DFT (PBEsol) gives the (110) surface of Ba5Ag (P4/mmm) (11.7 Å film) a DOS near EF (about ±0.2 eV) of 1.464 states/eV per atom.